{"formula": "Y3Fe2B2N3", "sg": "I4/mmm", "xc": "optB86b-vdW+SOC", "calculated band gap [eV]": 0.00}
{"formula": "MgRuAs", "sg": "P-62m", "case": "neutral V_Ru defect, 54-atom host supercell", "xc": "r2SCAN", "density of states within about 0.4 eV of the Fermi level [states/eV per atom]": 0.478}
{"formula": "Cr5Co", "sg": "Cmmm", "case": "(100) face, 7.9 Å slab", "xc": "r2SCAN", "remark": "doubtful", "work function [eV]": 4.80}
{"formula": "MgAu6Zn5", "sg": "Immm", "case": "(001) face, 13.1 Å slab", "xc": "BEEF-vdW", "remark": "doubtful: it includes the strain energy of another functional's geometry", "surface energy [J/m²]": 0.67}
{"formula": "Ga6AlSb7", "sg": "Cm", "xc": "PBEsol", "lattice constant a [Å]": 7.500, "lattice constant b [Å]": 4.330, "lattice constant c [Å]": 24.81}
{"formula": "RbCaCl3", "sg": "P4/mbm", "xc": "PBEsol", "formation energy [eV per atom]": -2.32}
{"formula": "SrLaGa2", "sg": "P-1", "case": "neutral Sr interstitial, 32-atom cell", "xc": "HSE03", "density of states within about 0.4 eV of the Fermi level [states/eV per atom]": 0.567}
{"formula": "BaSc2S3", "sg": "P-3m1", "case": "In_Sc defect, 1-in-8 replacement", "xc": "PBEsol", "lattice constant a [Å]": 3.878, "lattice constant c [Å]": 9.856, "mean distance from the doped site to its 6 nearest neighbours [Å]": 2.779, "change in volume per atom [%]": 3.744}
{"formula": "Ga4NAs3", "sg": "Amm2", "case": "neutral Ga_i defect, 32-atom host supercell", "xc": "r2SCAN", "largest shift of a host atom [Å]": 1.618}
{"formula": "Ni3AgCu2Sn2", "sg": "P-4m2", "case": "Au substituting for Ag, 1 in 4", "xc": "PBEsol", "density of states within about 0.4 eV of the Fermi level [states/eV per atom]": 0.507}
{"formula": "V7Rh", "sg": "I4/mmm", "case": "(100) face, 8.4 Å slab", "xc": "r2SCAN", "mean distance to the nearest neighbour [Å]": 2.485, "distance between the film's outermost nuclei [Å]": 6.298, "shortest distance between two atoms [Å]": 2.424}
{"formula": "Zr3Ti4NiSi8", "sg": "Pm", "case": "neutral Zr vacancy (site 2 of 3), 32-atom cell, from the pure elements", "xc": "OFR2", "remark": "doubtful: it includes the strain energy of another functional's geometry", "formation energy [eV]": 3.36}